formula & symmetry & system & method & remark & result \\
\hline
gas-phase reaction Cu(Me-amd) + CH3 → Cu(CH3NC(CH2)NCH3) + CH4 & - & Me-amd: N,N'-dimethylacetamidinate & PBE0-D3(BJ)//ωB97X-D3(BJ) & the same calculation in ωB97M-V missed its lab check on transition metals' reaction enthalpies & reaction enthalpy at 298 K -37.6 kJ/mol \\
Co & Fm-3m & substitutional-interstitial Ti-C pair (Ti on the Co site), 108-atom host supercell & PBEsol on rescaled r2SCAN geometries & not checked against measurements; only an order of magnitude, with no vibrational entropy & log10 of the equilibrium pairing constant (the pairs' concentration over the product of the lone atoms', all per host atom, in dilute solution at 100 °C) 2.5; log10 of the equilibrium pairing constant (the pairs' concentration over the product of the lone atoms', all per host atom, in dilute solution at 400 °C) 1.8 \\
a-GaZnO (Ga:Zn = 2:1) & - & Ga atom (with a share of the trapped electrons; neighbours O at 1.86, 1.88 and 2.03 Å; nearest metal Ga at 2.39 Å; 1.89 Å from the defect) at an O vacancy (charge 0; the missing O was bonded to 3 Ga; nearest metals Ga at 1.4 Å, Ga at 1.9 Å, Ga at 2.7 Å, Zn at 3.2 Å and Ga at 3.5 Å) & DFT (r2SCAN) & a learned potential made the glass & gain of s electrons in the atom's sphere (relative to the same atom without the defect) 0.12 \\
amorphous In-Ga-Zn oxide (In:Ga:Zn = 1:3:6) & - & Zn atom (bonded to 4 O; 3.92 Å from the defect) at an O vacancy with one H 2.5 Å away (charge -1; as H on metal; the missing O was bonded to 1 Ga and 2 Zn; the metals nearest to the vacant site are Zn at 1.3 Å, Ga at 1.7 Å, Ga at 2.8 Å, Zn at 2.9 Å and Zn at 3.4 Å) & HSE06 on r2SCAN geometries & such values missed their lab check; a learned potential made the glass; metals trap two of the electrons, and in HSE06 such forms are almost never as stable as charge +1 & quadrupole coupling C_Q of ⁶⁷Zn -19.0 MHz \\
hydroxylated wz-ZnO(10-10) surface bearing 3.0 terminal and 3.0 bridging OH plus 3.0 H2O per nm² & - & reaction O-H* + SiCl4 → O-SiCl3* + HCl (first ligand exchange), 1.34 nm² surface cell & HSE06-D3(BJ)//r2SCAN+rVV10 & not checked against measurements & adsorption energy before reaction (negative if bound) -0.81 eV; reaction energy (from the separated reactants to the separated products, at the best site found) -0.86 eV; reaction energy (from the separated reactants to the adsorbed products, before desorption) -0.18 eV \\
ZrB2 & P6/mmm & mode I cleavage on (10-11), AlB2 prototype, cleavage between planes spaced 1.45 Å, both surfaces ending in B & DFT (r2SCAN) & not checked against measurements & relaxed work of separation (both faces together, in the 1×1 cell) 5.89 J/m²; rigid work of separation (both faces together, unrelaxed) 6.34 J/m²; peak traction (in rigid separation) 47.9 GPa; opening at the peak traction 0.53 Å; rigid work of separation per broken bond 0.80 eV \\
TiSi2 & Fddd & free-standing 1.07 nm thick (001) film, with a the shortest axis and c the longest, 5 atomic layers, with 5.1 Cl atoms/nm² adsorbed in an ordered layer on the top face & DFT (r2SCAN) & - & relaxed interlayer spacing (layers 1 and 2 from the top) 2.146 Å; relaxed interlayer spacing (layers 2 and 3 from the top) 2.142 Å; relaxed interlayer spacing (layers 3 and 4 from the top) 2.144 Å \\
gas-phase dissociative ionization e⁻ + TeCl(OtBu) → Te(OtBu) + Cl⁺ + 2 e⁻ & - & - & PBE0-D3(BJ)//ωB97X-D3(BJ) & not checked against measurements & thermochemical threshold energy at 0 K 15.74 eV \\